Simulation summary

| Formula | Space group | Case | Method | Result |
|---|---|---|---|---|
| Bi3Mo2SbO12 | P1 | temperature: 900, doping: 19 | a constant relaxation time in r2SCAN with spin-orbit coupling | Seebeck coefficient with 10¹⁹ electrons per cm³ at 900 K from the bands alone -522 μV/K; Seebeck coefficient with 10¹⁹ holes per cm³ at 900 K from the bands alone 550 μV/K |
| chalcopyrite CdSnP₂ | I-42d | temperature: 900, bands: hse06, doping: 19 | Boltzmann transport at a constant relaxation time (r2SCAN's bands fitted to HSE06's, with spin-orbit coupling) | Seebeck coefficient with 10¹⁹ electrons per cm³ at 900 K from the bands alone -165 μV/K; conductivity mass with 10¹⁹ electrons per cm³ at 900 K 0.14 mₑ; complexity factor with 10¹⁹ electrons per cm³ at 900 K 0.7; peak power factor with electrons at 900 K for 10 fs 6.0 μW/(cm K²); peak power factor with electrons at 900 K for 10 fs along the best axis 6.0 μW/(cm K²); ratio of the best axis's peak power factor with electrons at 900 K to the worst axis's at that doping 1.0 |